Calculated properties

oxygen outdiffusion at the palladium (100) surface, 1.6 × 10¹⁴ O atoms/cm², migration from the most favorable site 2.15–4.3 Å deep to the most favorable one no deeper than 2.15 Å; RPBE on rescaled rev-vdW-DF2 geometries (remark: not checked against measurements; not the effective barrier, as the route passes a lower minimum that would trap the atom); ETS − EIS without zero-point energy: 0.73 eV
O diffusion away from the bulk at the Sc-terminated ScSi(010) surface, axes c < a < b, the most weakly bound atom of an adsorbed layer of 10.3 O atoms/nm² (6 per cell), with the others left on the surface, from its most stable site up to 2.15 Å deep to that on the surface; rev-vdW-DF2 (remark: not checked against measurements; a whole plane shifted sideways, so it may depend on the slab's size; metastable, as a structure with another adatom moved lies lower; the saddle leads to a state with another adatom moved; not the effective barrier, as the route passes a lower minimum that would trap the atom); ETS − EIS without zero-point energy: 0.14 eV
H out-diffusion at the Si-terminated C49-TiSi2(021) surface, axes a < c < b, the most weakly bound atom of an adsorbed layer of 9.8 H atoms/nm² (8 per cell), with the others left on the surface, from its most stable site up to 2.37 Å deep to that on the surface; RPBE on rescaled rev-vdW-DF2 geometries (remark: not checked against measurements; the real surface would probably be partly covered by its own adatoms; metastable, as a structure with another adatom moved lies lower; not the effective barrier, as the route passes a lower minimum that would trap the atom); ETS − EIS without zero-point energy: 0.05 eV
inward diffusion of H at the stepped Mo(321) surface, the most weakly bound atom of an adsorbed layer of 10.8 H atoms/nm² (6 per cell), with the others left on the surface, from its most stable site up to 2.15 Å deep to that 2.15 to 4.3 Å deep; r2SCAN+rVV10 on rescaled rev-vdW-DF2 geometries (remark: not checked against measurements; not the effective barrier, as the route passes a lower minimum that would trap the atom); ETS − EIS without zero-point energy: 0.51 eV
outward diffusion of C at the Al/Rh-terminated RhAl(110) surface, 1.3 C atoms/nm², from its most stable site 2.15 to 4.3 Å deep to that up to 2.15 Å deep; r2SCAN+rVV10 on rescaled rev-vdW-DF2 geometries (remark: not checked against measurements; not the effective barrier, as the route passes a lower minimum that would trap the atom); ETS − EIS without zero-point energy: 0.84 eV
O out-diffusion at the Si-terminated hexagonal MoSi2(10-11) surface, 4 O adatoms per cell (5.6 per nm²), the least tightly bound one going from its lowest-energy absorbed state 2.15–4.3 Å deep to the lowest-energy one up to 2.15 Å deep, the rest staying on the surface; rev-vdW-DF2 (remark: not checked against measurements; not the effective barrier, as the route passes a lower minimum that would trap the atom); ETS − EIS without zero-point energy: 0.23 eV
outward diffusion of H at the TiN(100) surface, subsurface (up to 2.15 Å deep) → surface, most stable site of each, for the weakest-bound H at 9.8 atoms/nm² (7/cell), others still adsorbed; r2SCAN+rVV10 on rescaled rev-vdW-DF2 geometries (remark: not checked against measurements; metastable, as a structure with two adatoms bonded lies lower; the saddle leads to a state with another adatom moved; not the effective barrier, as the route passes a lower minimum that would trap the atom); ETS − EIS without zero-point energy: 0.84 eV